{"compound": "MoNbO6V2", "space_group": "R3, no. 146", "method": "DFT (PBE)", "remark": "doubtful: it includes the strain energy of another functional's geometry", "energy relative to the composition-weighted average of V3MoO6 and Nb3MoO6 in their R3 forms [meV per atom]": 2.494}
{"compound": "MoNb2O6V", "space_group": "R3, no. 146", "method": "DFT (PBEsol)", "remark": "doubtful: the cell and its end members may not have kept one structure", "energy relative to the composition-weighted average of V3MoO6 and Nb3MoO6 in their R3 forms [meV per atom]": -20.47}